AlInSb2 in #115 (ε_[001] = +0.75%, uniaxial) was studied in DFT (LDA) (remark: without LO-TO splitting), where its top zone-centre optical mode equals 313 cm⁻¹.
Within DFT (r2SCAN), AgCd in #227 is found to have a lowest ω_opt(Γ) (< 0 if imaginary) of 96.35 cm⁻¹.
Within DFT (PBEsol), ZrSiC2 in P63mc is found to have a theoretical electronic band gap of 0.78 eV.
C15 Al2Sc in #227 was studied in DFT (r2SCAN), where its atomic volume equals 18.0 Å^3/atom.